{"formula": "rhombohedral TiMoC", "sg": "R3m", "case": "point defect S_C (site 2 of 2), 1 of 8 replaced", "xc": "PBEsol", "DOS within ~0.4 eV of E_F [states/eV per atom]": 0.734}
{"formula": "(001) orthorhombic Ti2MoGe6 surface", "sg": "C222", "case": "film thickness 6.7 Å", "xc": "r2SCAN", "workfunction [eV]": 4.1}
{"formula": "hexagonal Gd2O3", "sg": "P-3m1", "case": "point defect Er_Gd, 1 of 12 replaced", "xc": "PBEsol", "net spin magnetisation per cell [μ_B]": 80, "largest local spin magnetic moment μ_spin [μ_B]": 6.759}
{"formula": "cubic ZrNiCuAl", "sg": "F-43m", "case": "point defect Au_Cu, 1 of 8 replaced", "xc": "HISS", "DOS within ~0.4 eV of E_F [states/eV per atom]": 0.304}
{"formula": "GdFeSi", "sg": "P4/nmm", "case": "neutral Fe interstitial, 24-atom cell", "xc": "PBEsol", "DOS within ~0.4 eV of E_F [states/eV per atom]": 0.886, "spin polarisation near the Fermi level [%]": -0.03, "net spin magnetisation per cell [μ_B]": 57.78, "largest local spin magnetic moment μ_spin [μ_B]": 7.055}
{"formula": "Ta3Mo4", "sg": "I4/mmm", "case": "(001) surface, 11.2 Å film", "xc": "optB88-vdW", "remark": "doubtful: it includes the strain energy of another functional's geometry", "surface energy per unit area [J m⁻²]": 4.0}
{"formula": "orthorhombic ZrTiAs2Te2", "sg": "Imm2", "xc": "PBEsol", "a-axis lattice constant [angstrom]": 3.602, "b [angstrom]": 5.301, "cell parameter along the c axis [angstrom]": 13.11, "density [g/cm³]": 7.220, "average nearest-neighbour interatomic distance [angstrom]": 2.728, "minimum interatomic distance [angstrom]": 2.587}
{"formula": "orthorhombic Sc2LiAgHf2Se8", "sg": "Imm2", "xc": "r2SCAN", "heat of formation [eV/atom]": -1.6}